Computed values

1. Si(001)-(2×1):H surface, band of the rock of SiH2 bonded to two Si (mixed with the rock of GeH2 bonded to two Si; one mode per cell) at the reacting site before the step H* + H* → H2(g) (with both atoms from the first of two neighbouring top atoms that aren't dimerised (SiH-H and GeH-H); each site atom also has an outer H), 2.4 nm² cell: PBEsol (remark: less sure, as it couples to atoms that were held) harm. freq. 380 cm^-1
2. low-cristobalite SiO2(101) (single-silanol coverage: 4.9 nm⁻²), band of the Si-O stretch of OH bonded to Si (mixed with the motion of the slab's own bonds; the higher in wavenumber of 2 such; one mode per cell) at the reacting site after the step O-H* + Mo(NtBu)2(NMe2)2 → O-Mo(NtBu)2(NMe2)* + HNMe2, 1.6 nm² cell: PBEsol (remark: such values missed their lab check in r2SCAN+rVV10; the product may have lower forms) harm. freq. 938 cm^-1
3. (0001)-oriented α-Al2O3 with a hydroxylated surface (15.3 bridging OH sites/nm²), band of the bend of OH bonded to two Al (the highest in wavenumber of 3 such; 4 modes per cell) at the reacting site after the step O-H* + MoF6 → O-MoF5* + HF, 1.4 nm² cell: PBEsol (remark: such values missed their lab check in r2SCAN+rVV10; the product may have lower forms) intensity-weighted mean harmonic frequency 943 cm^-1
4. monoclinic hafnium oxide, Zr substituting for Hf next to an interstitial H atom (Zr_Hf–H_i), charge -1, C1 symmetry, local vibrational mode: the 2nd highest of 3: RPBE at r²SCAN's lattice harm. freq. 1370 cm^-1
5. beta-silicon nitride, Al substituting for Si next to an interstitial H atom (Al_Si–H_i), charge 0, C1 symmetry, local vibrational mode: the 2nd highest of 5, a bend or wag of H across its bond to N: RPBE at r²SCAN's lattice harm. freq. 1342 cm^-1